- W_Ga + H near the interface of amorphous SiO₂ on amorphous InGaZnO₄, 6.1 Å into the amorphous InGaZnO4 from interface 1: HSE06 hybrid DFT (remark: one site in one model; the glass itself may hold the carrier; the passivant doesn't stay bonded at the defect; includes a wider rearrangement of the stack; an unsure charge correction; this method missed its lab check) E_t − E_v (+4/+3), a-InGaZnO₄ 2.47 eV